Calculated properties

HSE06, of the electrons alone, at long wavelengths predicts that K2MgSe2O6 (R-3m) has a birefringence Δn of 0.136 and a refractive index of 1.657.

r2SCAN meta-GGA gives Zr4CON2 (R-3m) a crystal density of 7.10 g/cm^3, an energy relative to competing phases of 107 meV/atom, an E_coh per atom of 7.23 eV per atom and a density of states at the Fermi energy of 0.34 per eV per atom.

an optimally tuned hybrid (PBE-based) gives CdSb2O6 (P-31m) a tuned short-range Hartree–Fock exchange fraction of 25.6 % and a second central moment of the Wannier function used in the tuning procedure of 0.87 Å².

r2SCAN meta-GGA predicts that titanium dioxide-II (Pbcn) has a crystal density of 4.33 g/cm^3 and an E_coh per atom of 6.77 eV per atom. As measured, it has a density of 4350 kg/m³ (α-PbO2 type, theoretical density from unit cell). As measured, TiO2 (phase not stated) has a cohesive energy of 435 kcal/mol, or 6.29 eV per atom.

an optimally tuned hybrid (PBE-based) predicts that spinel-type Al2HgSe4 has a tuned short-range Hartree–Fock exchange fraction of 32.4 % and a second central moment of the Wannier function used in the tuning procedure of 2.40 Å².

r2SCAN meta-GGA predicts that Ga3Na2N3 (P3m1) has a width of the transparency window above the lowest plasmon of 0.00 eV, a width of the spectral range with hyperbolic behavior of 0.56 eV, a chroma of 35, a CIELAB lightness of 61, a redness (a*) of -8 and a b* (yellowness/blueness) of 34.

r2SCAN+rVV10 gives ZrS3 (P21/m) (remark: without LO-TO splitting) a maximum zone-center phonon frequency (no LO-TO splitting) of 537 cm^-1. When ZrS3 (P21/m) is measured, the highest zone-centre phonon is 527 cm⁻¹ (298 K, Ag mode, Raman).

LAK gives ZnNaP (P63/mmc) a crystal density of 3.25 g/cm^3.